trigonal CrAlF₆ (space group P3̄1c), Hg at the Al position (Hg_Al), 1 of 6 replaced by GAM => theoretical largest eigenvalue gap in the neighborhood of the Fermi level 1.588 eV, theoretical electronic gap between occupied and empty levels 0.000 eV
tetragonal ScHfTaO₆ (space group P4₂nm), neutral Ta vacancy (V_Ta), supercell size: 36 atoms, reference: pure elements by DFT-r2SCAN => formation enthalpy 19.08 eV
monoclinic Ga₂BP₃ (space group Cm) by HISS => theoretical band gap 1.85 eV
monoclinic Sc₃TaNb₂C₆(010) (space group C2/m), 9.5 Å thick film by DFT-PBEsol => density of states within about 0.2 eV of the Fermi energy 0.302 states/eV per atom
hexagonal YAuSi (space group P6₃mc) by DFT-HSE06 => density of states within about 0.4 eV of the Fermi energy 0.334 states/eV per atom
HgGaTeI, Cd at the Ga position (Cd_Ga) in a sheet, 1 of 9 replaced by DFT-r2SCAN (remark: doubtful) => electron affinity (EA) 5.21 eV
monoclinic Sn₆GeSi₅ (space group Pm), Al at the Sn position (Al_Sn) (site 3 of 6), 1 of 12 replaced by SCAN => density of states within about 0.4 eV of the Fermi energy 0.137 states/eV per atom
tetragonal MgPd₇As₂Te₂ (space group I4/mmm), S at the Te position (S_Te), 1 of 4 replaced by N12 (remark: doubtful: it includes the strain energy of another functional's geometry) => substitutional energy 0.98 eV
cubic NbSi (space group P2₁3), vanadium at the Nb position, 1 of 16 replaced by WC (remark: doubtful: it includes the strain energy of another functional's geometry) => substitutional energy 0.23 eV
monoclinic In₃Ga₃P₂As₄ (space group Pm) by DFT-r2SCAN => longitudinal sound speed in the polycrystalline material 4.817 km/s, polycrystalline transverse sound velocity 2.735 km/s, ΘD (elastic) 311.2 K
monoclinic Ba₂Ca₃Ag₂(001) (space group C2/m), 8.8 Å thick film by rev-vdW-DF2 => density of states within about 0.2 eV of the Fermi energy 0.762 states/eV per atom
monoclinic Cs₃BAs₂(110) (space group C2/c), 6.7 Å thick film by EV93 => ionization energy 2.06 eV
L21 ZrRu₂Sn, neutral antisite Ru on the Sn sublattice (Ru_Sn), supercell size: 32 atoms, reference: pure elements by DFT-r2SCAN => formation enthalpy 3.32 eV
tetragonal Rb₂CrH₅ (space group P4/mmm), Co at the Cr position (Co_Cr), 1 of 4 replaced by DFT-r2SCAN (remark: not the ground state) => theoretical largest eigenvalue gap in the neighborhood of the Fermi level 0.957 eV, theoretical electronic gap between occupied and empty levels 0.957 eV
trigonal Tl₂TaCl₆ (space group P3̄m1) by PET-OMat-S (machine-learned potential) => C11 18.26 GPa, C12 6.93 GPa, C13 -0.67 GPa, C33 4.62 GPa, C44 -0.33 GPa, highest phonon frequency at q = 0 for the cell used in the calculation 324.2 cm-1
Cd6Se4TeS (space group C222) by GLLB-SC => electron effective mass 0.10 m₀
orthorhombic Ti₁₂Mo₂FeNi (space group Cmmm) by PET-OMat-S (machine-learned potential) => E_form -0.11 eV atom⁻¹
cubic CaCu₆O₈ (space group Fm3̄m), Cl at the O position (Cl_O), 1 of 32 replaced by vdW-DF2 => density of states within about 0.4 eV of the Fermi energy 0.522 states/eV per atom
orthorhombic TaMoRuCo₅ (space group Amm2) by DFT-r2SCAN => density of states within about 0.4 eV of the Fermi energy 0.829 states/eV per atom
PH4Br (space group P4/nmm), neutral Br vacancy, 48-atom cell by r²SCAN+D3(BJ) => theoretical largest eigenvalue gap in the neighborhood of the Fermi level 3.396 eV, theoretical electronic gap between occupied and empty levels 0.221 eV
MgS2 (space group R-3m), (11-20) surface, 9.8 Å film by HSE06@PBE => ionization energy 5.64 eV
triclinic Cu₂Al₂Se₂TeS (space group P1) by DFT-r2SCAN => polycrystalline transverse sound velocity 2.583 km/s, ΘD (elastic) 306.4 K
tetragonal Ti₂Ag(101) (space group I4/mmm), 14.1 Å thick film by DFT (LDA) (remark: doubtful: it includes the strain energy of another functional's geometry) => γ_surf 2.31 J m⁻²
monoclinic lanthanum fluoride molybdate (LaMoO₄F) (space group C2/m), P at the O position (P_O) (site 1 of 3), 1 of 16 replaced by DFT-r2SCAN => a 9.857 Å, cell parameter along the b axis 7.617 Å, c-axis lattice parameter 7.404 Å, mean distance between the dopant and the closest atom 2.224 Å, ΔV_atom/V_atom 2.827 %
Z-phase TaCrN(101), 11.1 Å thick film by DFT-r2SCAN => workfunction 4.62 eV
In2Ga4P5As (space group P3m1), Cd substituting for Ga (site 2 of 4), 1 in 16 by optB88-vdW (remark: doubtful) => total spin moment per cell 0.000 Bohr magnetons, maximum atom-resolved spin moment 0.000 Bohr magnetons
Ni4Cu3Zn (space group I4/mmm) by DFT-r2SCAN => a 3.970 Å, c-axis lattice parameter 11.21 Å, crystallographic density Dx 9.227 g cm⁻³, average nearest-neighbor distance 2.421 Å, shortest interatomic distance 2.416 Å
cubic MgPdAuZn(110) (space group F4̄3m), 8.8 Å thick film by rMS-RPBEl (remark: doubtful: it includes the strain energy of another functional's geometry) => γ_surf 0.99 J m⁻²
wolframite-type gallium orthotantalate, Ni at the Ta position (Ni_Ta), 1 of 4 replaced by DFT-PBEsol => substitutional energy 10.01 eV
monoclinic MnBiS₂Br (space group C2/m) by r²SCAN+rVV10 (remark: not the ground state) => maximum atom-resolved spin moment 4.564 Bohr magnetons
tetragonal Ti₅Ga₃(101) (space group I4/mcm), 8.9 Å thick film by DFT-HSE06 => magnetic moment per atom 0.54 μB/atom
TaWMo2, (010) film, about 9 Å thick (on the ordered crystal's own axes), with Ti for the outermost Mo by DFT-PBEsol => average nearest-neighbor distance 2.682 Å, distance between the outermost atomic planes 6.731 Å, separation between a replacement atom and the closest atom in the rest of the thin film 2.660 Å